DFT results

formula & space group & functional & basal-plane hole effective mass [m₀] & m*$_{h}$,∥c [m₀] \\
\hline
Li$_{2}$NbVOs$_{2}$Ge$_{2}$ & P$\bar{4}$m2 & DFT-r2SCAN & 0.53 & 0.42 \\